{"compound": "In2Ga2S3Se", "space_group": "P3m1, No. 156", "method": "HSE06@PBE", "calculated Eg^dir [eV]": 1.602}
{"compound": "Cu2GaAlO4", "space_group": "P-3m1, No. 164", "method": "PBE0", "calculated Eg^dir [eV]": 4.692}